HSE06@PBE predicts that a free-standing 2D crystal of WTe2 (tungsten(IV) telluride) (bilayer, one layer rotated by 180°, Te directly above W) has a calculated direct band gap of 1.466 eV.

HSE06 gives a free-standing 2D crystal of PbHgTe2 (2L, θ = 0°, Te-over-hollow registry) (remark: doubtful: the k-mesh, or the interpolation on it, may be too coarse) a calculated direct band gap of 0.816 eV.